Computed values

Compound & Space group & Method & Shear modulus [GPa] & Young's modulus [GPa] & Poisson ratio & Density [g/cm³] & Hydrostatic bulk modulus [GPa] & Universal anisotropy index \\
\hline
Sc2GaSi2 & P4/mbm & r²SCAN & 65.1 & 160 & 0.23 & 4.14 & 98.4 & 0.50 \\
Ga2Ir4Sr3 & C2/m & r²SCAN & 33.9 & 90.4 & 0.33 & 9.51 & 88.0 & 1.2 \\